Calculated properties

r2SCAN+rVV10 gives ZnTiB2O6 (R-3) a mean atomic volume of 9.0 Å3/atom. DFT (r2SCAN) predicts that Cd2Au4Ca (I4/mmm) has a mean atomic volume of 20.3 Å3/atom.